Computed values

Crystal	Space group	Method	Barycentre of the filled part of the S 3p band referenced to the valence band edge E_v [eV]
AgGdS2	P4_12_12, no. 92	r2SCAN	-2.83